At the optB88-vdW//rev-vdW-DF2 level, Al(CH3CH(CH2)CH3)3 adsorbed on Al-terminated Ni2Al3(10-11) (remark: the same calculation in rev-vdW-DF2 missed its lab check; some starts fell apart, so it may be short-lived) shows an energy of adsorption (negative = exothermic) of -1.57 eV and an E<sub>f</sub> [reference phases: Al(s), CH<sub>4</sub>(g), H<sub>2</sub>(g)] of 6.00 eV.

According to RPBE//rev-vdW-DF2, Rh(acac)3 on Rh(211) with 10.1 preadsorbed H atoms per nm² (1.78 nm² cell, acac: acetylacetonate) (remark: the same calculation in rev-vdW-DF2 missed its lab check on clean surfaces) has an energy of adsorption (negative = exothermic) of 0.91 eV and an adsorption energy relative to that on the clean surface (positive = destabilized) of 0.88 eV.

According to RPBE//rev-vdW-DF2, Co(iPr-dad)2 adsorbed on Si-terminated CoSi2(111) precovered with 0.7 iPr-dad per nm² (1.49 nm² cell, iPr-dad: 1,4-diisopropyl-1,4-diazabutadiene) (remark: the same calculation in rev-vdW-DF2 missed its lab check on clean surfaces) has an energy of adsorption (negative = exothermic) of 0.57 eV and an adsorption energy relative to that on the clean surface (positive = destabilized) of 0.16 eV.

According to r2SCAN+rVV10, hexafluoroacetylacetone (enol) adsorbed on amorphous HfO2 with 6.7 F per nm² (coverage 0.84 per nm², intact) (remark: not checked against measurements; one small patch, and a learned potential made the glass; the surface is metastable, as it has a lower form; a bond of the surface opens) has an adsorption energy, defined as E(adsorbate/surface) − E(surface) − E(free adsorbate) of -1.48 eV.

At the optB88-vdW//rev-vdW-DF2 level, SiF<sub>4</sub> adsorbed on Si-terminated MnP-type RhSi(011) (axes b < a < c) precovered with 15.2 Si per nm² (surface cell area 1.58 nm²) (remark: the same calculation in rev-vdW-DF2 missed its lab check on clean surfaces) shows an energy of adsorption (negative = exothermic) of -0.33 eV and an adsorption energy relative to that on the clean surface (positive = destabilized) of -0.02 eV.

According to r2SCAN+rVV10//rev-vdW-DF2, SiH3Cl adsorbed on Si-terminated NbSi2(10-12) precovered with 3.9 N(CH3)2 per nm² (1.53 nm² cell) (remark: the same calculation in rev-vdW-DF2 missed its lab check on clean surfaces; an adsorbed state may be short-lived) has an energy of adsorption (negative = exothermic) of -0.34 eV.

According to RPBE//rev-vdW-DF2, C<sub>6</sub>H<sub>6</sub> adsorbed on Ti<sub>5</sub>Si<sub>3</sub>(0001) exposing both Si and Ti atoms (remark: the same calculation in rev-vdW-DF2 missed its lab check; the program warned about an electronic state) has an energy of adsorption (negative = exothermic) of -0.38 eV and a formation energy referenced to gas-phase CH<sub>4</sub> and H<sub>2</sub> of 6.62 eV.

According to r2SCAN+rVV10//rev-vdW-DF2, Mo(PhEt)2 adsorbed on Mo(321) precovered with 9.0 NH per nm² (1.67 nm² cell, PhEt: ethylbenzene) (remark: the same calculation in rev-vdW-DF2 missed its lab check on clean surfaces; the search may have missed a lower arrangement of the layer) has an energy of adsorption (negative = exothermic) of -0.86 eV.

According to r2SCAN+rVV10//rev-vdW-DF2, SiH<sub>3</sub>Cl(ads) on TaSi<sub>2</sub>(10-12) (Si-term., 3.9 N(CH<sub>3</sub>)<sub>2</sub>/nm² preadsorbed) (surface cell area 1.53 nm²) (remark: the same calculation in rev-vdW-DF2 missed its lab check on clean surfaces; a pose with a barely broken bond is lower; an adsorbed state may be short-lived) has an energy of adsorption (negative = exothermic) of -0.34 eV.

At the r2SCAN+rVV10 level, the CpZr(NMe2)3 precursor adsorbed on clean Al(111) (coverage 0.91 × 10¹⁴ cm⁻², molecular state) (remark: this method missed its lab check; partly dissociated, with a bond stretched by over 18%) shows an adsorption energy, defined as E(adsorbate/surface) − E(surface) − E(free adsorbate) of -1.18 eV.

At the rev-vdW-DF2//r2SCAN+rVV10 level, SiH2(NHtBu)2 adsorbed on bare β-Ga2O3(010) (coverage 0.49 per nm², intact) (remark: not checked against measurements; the surface is metastable, as it has a lower form; at best metastable, as a reacted form is lower in r2SCAN+rVV10; a bond of the surface opens) shows an adsorption energy, defined as E(adsorbate/surface) − E(surface) − E(free adsorbate) of -3.12 eV.

According to r2SCAN+rVV10, the B<sub>2</sub>H<sub>6</sub>/β-Si<sub>3</sub>N<sub>4</sub>(0001) adsorption system, bare surface (coverage 0.67 × 10¹⁴ cm⁻², molecular state) (remark: not checked against measurements; the surface is metastable, as it has a lower form; at best metastable, as a reacted form is lower in r2SCAN+rVV10) has an adsorption energy, defined as E(adsorbate/surface) − E(surface) − E(free adsorbate) of -0.83 eV.

According to optB88-vdW//rev-vdW-DF2, Al(CH3CH(CH2)CH3)3 adsorbed on Al/Ni-terminated NiAl(110) precovered with 1.8 CH3CH(CH2)CH3 per nm² (1.64 nm² cell) (remark: the same calculation in rev-vdW-DF2 missed its lab check on clean surfaces; an adsorbed state may be short-lived) has an energy of adsorption (negative = exothermic) of -1.73 eV.

According to RPBE//rev-vdW-DF2, NO adsorbed on Ir(111) precovered with 2.5 Me-amd per nm² (1.61 nm² cell, Me-amd: N,N'-dimethylacetamidinate) (remark: the same calculation in rev-vdW-DF2 missed its lab check on clean surfaces) has an energy of adsorption (negative = exothermic) of -1.80 eV.

At the rev-vdW-DF2//r2SCAN+rVV10 level, HCOOH adsorbed on bare hexagonal La2O3(0001) (coverage 0.83 per nm², intact) (remark: at best metastable, as a reacted form is lower in r2SCAN+rVV10; a bond of the surface opens) shows an adsorption energy, defined as E(adsorbate/surface) − E(surface) − E(free adsorbate) of -0.81 eV.

According to rev-vdW-DF2//r2SCAN+rVV10, BF<sub>3</sub> precursor or reactant on a fluorinated monoclinic ZrO<sub>2</sub>(-111) surface with 18.0 fluorine atoms per nm² (coverage 0.75 × 10¹⁴ cm⁻², molecular state) (remark: not checked against measurements; the surface is metastable, as it has a lower form; a bond of the surface opens) has an adsorption energy, defined as E(adsorbate/surface) − E(surface) − E(free adsorbate) of -0.36 eV.